Computed values

## SnGeS2Se2 (P3m1), I substituting for Se (next to 3 Ge), 1 in 8
PBEsol+D3 results
calculated energy gap between occupied and unoccupied states: 0.000 eV

## Sn3NiRh2La3(10-10) slab (P-62m, #189), d_slab = 12.9 Å
LDA results
work function: 2.89 eV

## HfY2CaP4 (P2/m, #10), Nb-for-Hf substitution, 1/4 substitution
HSE results
electronic density of states near the Fermi level (within about 0.4 eV): 0.124 states/eV per atom

## SnAg6Mg8 (R-3, #148)
r²SCAN results
calculated bandgap energy: 0.00 eV

## Sr5N2S2(110) slab (C2/m, #12), d_slab = 13.4 Å
HISS results
remark: doubtful: it includes the strain energy of another functional's geometry
surface energy σ: 0.68 J/m^2

## InSb2S4F (C2/m, #12)
SOGGA11 results
directionally averaged hole effective mass (harmonic mean): 1.120 m₀

## SnZn2Mg3(110) slab (P4/mmm, #123), d_slab = 4.7 Å
BEEF-vdW results
remark: doubtful
electronic density of states near the Fermi level (within about 0.2 eV): 0.303 states/eV per atom

## YZr2Zn (P4mm), (110) surface, 4.6 Å film
r²SCAN results
work function: 3.58 eV

## MnMg13(100) slab (C2/m, #12), d_slab = 12.3 Å
r²SCAN results
remark: not the ground state
electronic density of states near the Fermi level (within about 0.2 eV): 0.416 states/eV per atom
maximum site-projected spin moment: 3.978 Bohr magnetons

## Co2LaSrO5 (P4/mmm, #123)
HSE03 results
electronic density of states near the Fermi level (within about 0.4 eV): 0.065 states/eV per atom
spin polarization near the Fermi level: 11.11 %
maximum site-projected spin moment: 2.813 Bohr magnetons

## InCo4Se8 (F-43m, #216)
r²SCAN results
electronic density of states near the Fermi level (within about 0.4 eV): 0.538 states/eV per atom

## Pd3NiSi4 (Pm), neutral Si-on-Pd antisite (site 3 of 3), 32-atom cell, from the pure elements
r2SCAN+SOC results
remark: doubtful: it includes the strain energy of another functional's geometry
energy of formation: 2.68 eV

## Au8Rh (I4/mmm, #139)
MACE-MPA-0 (machine-learned potential) results
formation energy per atom: 0.05 eV atom⁻¹

## Al12W (Im-3, #204), Pb-for-Al substitution, 1/24 substitution
GGA-PBEsol results
electronic density of states near the Fermi level (within about 0.4 eV): 0.314 states/eV per atom

## GaAl4P2As3 (R3m), Si substituting for Ga, 1 in 4
MVS results
calculated largest Eg near the Fermi energy: 1.922 eV
calculated energy gap between occupied and unoccupied states: 0.000 eV

## Zn3RuCa2 (R-3m, #166)
SG4 results
electronic density of states near the Fermi level (within about 0.4 eV): 0.513 states/eV per atom